Computed values

1. Ca2 Mg1 N1 Sb1 [No. 123]: SevenNet-0 (machine-learned potential) V/N 21 A^3/atom
2. In1 Mg2 Na1 Se4 [No. 121]: PBEsol bulk modulus K 39 GPa